Formula	System	Functional	Remark	⁶⁷Zn NQCC (C_Q) [MHz]
amorphous InGaZnO4	Zn atom (bonded to 5 O; to 4 O without the defect; 2.65 Å from the defect) at interstitial H (charge -1; as a hydroxyl; nearest metals Zn at 2.1 Å, Ga at 2.4 Å, In at 2.5 Å, Zn at 2.6 Å and Zn at 2.7 Å)	HSE06 on r2SCAN geometries	such values missed their lab check; a learned potential made the glass; metals trap two of the electrons, and in HSE06 such forms are almost never as stable as charge +1; includes a lasting rearrangement of the glass	-16.0